- ordered Al₀.₂₅In₀.₅Ga₀.₂₅P₀.₇₅Sb₀.₂₅ (Pm, monoclinic): PBEsol volume per atom 24.8 Å^3/atom
- PtRu₆ (C2/m, monoclinic): vdW-DF mean density of states in a window of roughly ±0.2 eV centred on E_F 1.019 states/eV per atom
- Nb₄InC₂Bi (P6̄m2, hexagonal), (112̄0)-oriented surface, film thickness 8.1 Å: BEEF-vdW work function φ 4.11 eV
- TiSiGe (Fdd2, orthorhombic), (0 1 0)-oriented surface, film thickness 10.8 Å: WC (remark: doubtful: it includes the strain energy of another functional's geometry) surface energy per unit area 1.96 J/m²
- ordered Bi₂Se₀.₅Te₂.₅ (C2/m, monoclinic), (0 1 0)-oriented surface, film thickness 6.5 Å: LDA work function φ 4.34 eV
- Ta2Nb3Te4 (Cm): LDA mean density of states in a window of roughly ±0.4 eV centred on E_F 0.615 states/eV per atom
- SnTe (Pnma, orthorhombic), Se at the Te position, Se doping level: 6.25%: r2SCAN+rVV10 a-axis length 12.18 Å, b 4.391 Å, cell length c 4.782 Å, mean dopant-site bond length (CN = 3) 2.778 Å, per-atom volume change ΔV/V_0 -0.844 %
- Al₅Ga₂Ca₂ (P4/mmm, tetragonal), neutral Ga-on-Al antisite defect (10-fold site), 36-atom simulation cell: MS2 mean density of states in a window of roughly ±0.4 eV centred on E_F 0.322 states/eV per atom
- Al₂In₄N₅As (Cm, monoclinic), neutral Al-site vacancy (4-fold site), supercell size: 36 atoms, reference: pure elements: r2SCAN+rVV10 energy of formation 6.77 eV
- Hf₃Ge₂ (P4/mbm, tetragonal), Sn at the Hf position (4-fold site), 1/18 substitution: r2SCAN mean density of states in a window of roughly ±0.4 eV centred on E_F 0.484 states/eV per atom
- Pd₂LaGe (Pnma, orthorhombic): PBEsol mean density of states in a window of roughly ±0.4 eV centred on E_F 0.421 states/eV per atom
- SrRhZnIn (R3m), (11-20) surface, 8.8 Å film: HSE06 (remark: doubtful: it includes the strain energy of another functional's geometry) surface energy per unit area 0.82 J/m²
- orthorhombic CaGe₂O₅, vanadium at the Ge position (6-fold site), 1/8 substitution: r2SCAN+rVV10 substitutional energy -2.44 eV
- ordered ZnS₀.₄Se₀.₆ (Cm, monoclinic), Cu at the Zn position (site 3 of 3), 1/15 substitution: OFR2 (remark: doubtful) total spin moment per cell 0.427 μ_B, maximum site-projected spin moment 0.133 μ_B
- Sc₅NO₅ (C2/m, monoclinic), (1 0 0)-oriented surface, film thickness 4.7 Å: HSE06 (remark: doubtful: it includes the strain energy of another functional's geometry) surface energy per unit area 2.59 J/m²
- ordered NbTe₀.₂₅Se₀.₇₅S (Pm, monoclinic): r2SCAN+D3(BJ) (remark: doubtful: it includes the strain energy of another functional's geometry) enthalpy of formation -1.06 eV per atom
- Sr2Ir (Fm-3m), (110) surface, 7.6 Å film: r2SCAN+D3(BJ)-ATM surface energy per unit area 0.81 J/m²
- BiAsSe3 (R3m), sheet, 1 layer: mBEEF (remark: doubtful: it includes the strain energy of another functional's geometry) enthalpy of formation -0.12 eV per atom
- AlInO₃ (R3c, rhombohedral), (112̄0)-oriented surface, film thickness 5.1 Å: PBEsol+D3(BJ) VBM depth below vacuum 6.42 eV
- LaPO4 (P21/c), neutral La vacancy, 24-atom cell: r2SCAN average outward relaxation of the first-neighbor shell around the defect 0.141 Å, greatest distance moved by any host atom 0.420 Å
- B₄PAs₂Sb (R3m, rhombohedral), neutral As-site vacancy (site 1 of 2), 32-atom simulation cell: HSE06 total spin moment per cell 1 μ_B
- Rb2K2OBr2 (I4/mmm), (100) surface, 10.3 Å film: LDA surface energy per unit area 0.30 J/m²
- NiPd₂Pt₂Fe₄, (100) film, ~11 Å thick, indexed on the ordered crystal's axes, outermost Pd replaced by Co: PBEsol mean density of states in a window of roughly ±0.2 eV centred on E_F 0.891 states/eV per atom, spin polarization around the Fermi energy -58.62 %, maximum site-projected spin moment 2.965 μ_B
- SnIn₂Ag₅ (Pmmm, orthorhombic): r2SCAN+SOC (remark: doubtful: the k-mesh, or the interpolation on it, may be too coarse) mean density of states in a window of roughly ±0.4 eV centred on E_F 0.318 states/eV per atom
- TiVC2, (11-20) film, about 7 Å thick (on the ordered crystal's own axes), with Cr for the outermost V: PBEsol net spin moment 0.25 μ_B/atom
- AlGa₅Co₆ (Cmmm, orthorhombic), (0 1 0)-oriented surface, film thickness 12.0 Å: HSE06 computed bandgap energy 0.00 eV
- ordered Ge₀.₁₂₅Si₀.₈₇₅ (P4̄m2, tetragonal), Sn at the Ge position, 1/4 substitution: optB88-vdW (remark: doubtful: it includes the strain energy of another functional's geometry) substitutional energy 0.60 eV
- FePdNi2N (P4/mmm), C substituting for N, 1 in 6: PBEsol mean density of states in a window of roughly ±0.4 eV centred on E_F 1.002 states/eV per atom, spin polarization around the Fermi energy -40.31 %, total spin moment per cell 22.62 μ_B, maximum site-projected spin moment 2.557 μ_B
- TlNa₄I₅ (Immm, orthorhombic), (0 1 0)-oriented surface, film thickness 13.2 Å: PBEsol+D3 computed bandgap energy 3.53 eV
- Al₇Rh₂Ru₅ (P2/m, monoclinic), Zn at the Al position (site 3 of 4), 1/14 substitution: r2SCAN substitutional energy 1.75 eV
- Sr₄Sb₂N, (100) film, thickness: approx. 10 Å, indexing: ordered cell: HSEsol+SOC mean density of states in a window of roughly ±0.2 eV centred on E_F 0.709 states/eV per atom
- CrCo4 (I4/m), (110) surface, 7.7 Å film: r2SCAN (remark: doubtful) work function φ 4.48 eV